Calculated properties

Q: What does r2SCAN give for rhombohedral SrPb₂P₂ in R3̄m?
A: The enthalpy of formation is -0.64 eV atom⁻¹.

Q: What does r2SCAN give for rhombohedral Be₇SiN₆ in R3̄m (ISPIN = 1)?
A: The enthalpy of formation is -1.23 eV atom⁻¹.

Q: What does r2SCAN give for Mg3NiPt2Sn3 in P-62m?
A: The enthalpy of formation is -0.53 eV atom⁻¹.

Task: estimate the r2SCAN+rVV10 result for cubic AcOsN₃ in Pm3̄m.
Answer: enthalpy of formation -0.59 eV atom⁻¹